1. trigonal Pb₅SnSe₆ [No. 164], neutral lead monovacancy (site 2 of 3), 36-atom host supercell, chemical potentials taken from the elemental phases: r2SCAN formation energy 2.0 eV
2. Pd6Ag2B [Fm-3m], neutral B vacancy, 36-atom cell, from the pure elements: vdW-DF3-opt2 (remark: doubtful: it includes the strain energy of another functional's geometry) formation energy 1.4 eV
3. Ta₅Se₂, neutral selenium monovacancy in a sheet, Se-rich environment, 28 atoms per supercell: MS0 (remark: doubtful: it includes the strain energy of another functional's geometry) formation energy 2.4 eV
4. Sc2Pt4ZnSi3 [P-4m2], neutral Si-on-Pt antisite (site 2 of 3), 30-atom cell, from the pure elements: PBEsol formation energy 1.5 eV
5. monoclinic Na₂ScCrSe₄ [No. 10], neutral sodium monovacancy (site 1 of 2), 32-atom host supercell, chemical potentials taken from the elemental phases: r2SCAN+rVV10 (remark: doubtful: it includes the strain energy of another functional's geometry) formation energy 2.8 eV
6. monoclinic IrAgBi₂O₈ [No. 10], neutral iridium-on-bismuth antisite defect, 24-atom host supercell, chemical potentials taken from the elemental phases: HSE06 (remark: doubtful: it includes the strain energy of another functional's geometry) formation energy 1.1 eV
7. tetragonal Ga₄BAs₅ [No. 82], neutral arsenic monovacancy (next to 4 Ga), 40-atom host supercell, chemical potentials taken from the elemental phases: PET-OMat-S (machine-learned potential) formation energy 2.6 eV
8. cubic AgSnSb [No. 216], neutral antimony monovacancy, 24-atom host supercell, chemical potentials taken from the elemental phases: PBEsol+SOC formation energy 0.9 eV
9. Ca2Au4AgAl3 [P-4m2], neutral O interstitial, 30-atom cell, from the pure elements: LDA (remark: doubtful: it includes the strain energy of another functional's geometry) formation energy -4.0 eV
10. tetragonal TiPd₅Si [No. 123], neutral palladium monovacancy (11-fold site), 28-atom host supercell, chemical potentials taken from the elemental phases: MS2 (remark: doubtful: it includes the strain energy of another functional's geometry) formation energy 2.4 eV
11. Ga2Al2P3As [C2], neutral Ga vacancy, 32-atom cell, from the pure elements: PBEsol formation energy 4.2 eV
12. trigonal Sr₃TaGa₂O₉ [No. 164], neutral gallium monovacancy, 30-atom host supercell, chemical potentials taken from the elemental phases: PBEsol formation energy 10.0 eV
13. tetragonal Mg₂Rh₂Si [No. 127], neutral carbon in an interstitial position, 40-atom host supercell, chemical potentials taken from the elemental phases: optB88-vdW (remark: doubtful: it includes the strain energy of another functional's geometry) formation energy 1.5 eV
14. hexagonal La₂Cu₃Si [No. 194], neutral copper monovacancy, 36-atom host supercell, chemical potentials taken from the elemental phases: r2SCAN+SOC (remark: doubtful: it includes the strain energy of another functional's geometry) formation energy 0.7 eV
15. trigonal SrCu₂Se₂ [No. 164], neutral copper monovacancy, 45-atom host supercell, chemical potentials taken from the elemental phases: r2SCAN+SOC (remark: doubtful: it includes the strain energy of another functional's geometry) formation energy -0.1 eV
16. tetragonal Sr₂MgAg₄Ga₃ [No. 115], neutral magnesium-on-gallium antisite defect (5-fold site), 30-atom host supercell, chemical potentials taken from the elemental phases: HSE06 (remark: doubtful: it includes the strain energy of another functional's geometry) formation energy 0.5 eV
17. SrTaIr [P4/nmm], neutral Ta vacancy, 24-atom cell, from the pure elements: PBEsol formation energy 2.5 eV
18. trigonal InAlAsSb [No. 156], neutral indium-on-arsenic antisite defect (next to 1 Al and 3 In), 32-atom host supercell, chemical potentials taken from the elemental phases: LDA (remark: doubtful: it includes the strain energy of another functional's geometry) formation energy 1.9 eV
19. tetragonal Ti₂FeCoSb₂ [No. 122], neutral titanium monovacancy, 24-atom host supercell, chemical potentials taken from the elemental phases: MACE-MPA-0 (machine-learned potential) formation energy 3.3 eV
20. monoclinic Ca₄IrCu [No. 15], neutral calcium-on-copper antisite defect, 24-atom host supercell, chemical potentials taken from the elemental phases: PET-OMat-S (machine-learned potential) formation energy 1.7 eV
21. monoclinic Sn₆Ge₉Si [No. 8], neutral tin monovacancy (site 1 of 6), 32-atom host supercell, chemical potentials taken from the elemental phases: TPSS (remark: doubtful: it includes the strain energy of another functional's geometry) formation energy 0.6 eV
22. tetragonal Nb₅Au₂ [No. 139], neutral gold monovacancy, Nb-rich environment, 35 atoms per supercell: vdW-DF2 (remark: doubtful: it includes the strain energy of another functional's geometry) formation energy 0.2 eV
23. Mn2ZnC [P63/mmc], neutral Mn vacancy, 32-atom cell, from the pure elements: PET-OMat-S (machine-learned potential) formation energy 1.8 eV
24. HfPtAl [P-62c], neutral Hf vacancy, 36-atom cell, from the pure elements: r2SCAN formation energy 3.4 eV